Calculated properties

Task: estimate the DFT-HSE06 result for Ga at the Ti position in rutile titanium dioxide (P4₂/mnm, tetragonal) (total magnetic moment 1 μB for q = 0 and 0 μB for q = -1) (remark: depends on the cell's size; the host also self-traps holes; such energies were too low in their lab check).
Answer: vertical hole photoionization energy of the defect in charge state 0 1.74 eV